rev-vdW-DF2 gives the dissociation of adsorbed MoCl4 into adsorbed MoCl3 and Cl on Si-precovered Mo(110) (10.7 Si atoms per nm²) (1.12 nm² cell) (remark: this method missed its lab check on clean surfaces' barriers) an activation barrier from the adsorbed reactant of 0.10 eV, an energy of the transition state relative to the gas-phase reactant of -2.23 eV and an energy of the transition state less that on the clean surface, both relative to the gas of 3.35 eV.
r2SCAN molecular dynamics predicts that the recoil ejection of F from the surface of F/Si(100) at a coverage of 13.5 nm⁻² (substrate initially bare with p(2×2) buckled dimers) (kick along the outward normal to the F atom, which has 1 F-Si bond to the surface and is outermost, 1.18 nm² cell at 0 K, one trajectory after a recoil of 7.563 eV) has a magnetic moment within the F's atomic spheres (at 6.35 fs) of 0.00 μB, a magnetic moment within the F's atomic spheres (at 13.66 fs) of 0.00 μB, a magnetic moment within the F's atomic spheres (at 22.48 fs) of 0.00 μB, a magnetic moment within the F's atomic spheres (at 33.31 fs) of 0.43 μB, a magnetic moment within the F's atomic spheres (at 46.34 fs) of 0.54 μB and a magnetic moment within the F's atomic spheres (at 61.37 fs) of 0.58 μB.
DFT-r2SCAN predicts that GaAs in F-43m (in biaxial tension in (111), equal strains in the plane, free along its normal) (remark: not checked against measurements) has an ideal biaxial strength (first peak of the true stress) of 12.9 GPa, an engineering biaxial strain at the peak stress of 20 % and a ratio of the ideal strength to the biaxial modulus of 0.076.
DFT-PBEsol gives perovskite SrTiO3 with 4 Hf for Ti in 8 formula units (one quasi-random cell, stress-free, space group Cc) (remark: not checked against measurements) a lowest zone-center optical phonon (40-atom cell, no LO-TO splitting) of 35 cm-1 and a highest zone-center optical phonon (40-atom cell, no LO-TO splitting) of 837 cm-1.
HSE06 on r2SCAN geometries gives O_Si at the (110) APB in silicon carbide (SiC) in F-43m (after sliding sideways from the ideal structure, charge 0) (remark: not checked against measurements) a segregation energy (on the site nearest the fault plane, negative if bound) of -4.221 eV.
DFT-r2SCAN gives (Mg, Ti)-codoped w-AlN with Mg on 16.7% and Ti on 16.7% of cation sites ((0001) film at -2% biaxial strain, one quasi-random Al32Mg8Ti8N48 cell, single domain) (remark: the same calculation in r2SCAN+rVV10 missed its lab check) a piezoelectric constant d33,f of a clamped film (along its normal) of 4.00 pm/V.
optB88-vdW//rev-vdW-DF2 predicts that the reaction cyclo[CCHCHCHCH]* → CHCHCHCHC* on Ru/Si-terminated CsCl-type RuSi(110) (remark: not checked against measurements; the surface itself rearranges) has a reaction energy (each species adsorbed separately) of 0.01 eV.
DFT-PBEsol gives O-deficient orthorhombic Pca2_1 Hf0.5Zr0.5O2 with uncompensated vacancies on 3.12% of the O sites ((111) film at +2% biaxial strain, one quasi-random Hf16Zr16O62 cell) (remark: not checked against measurements) a computed band gap (counting any defect levels) of 1.3 eV.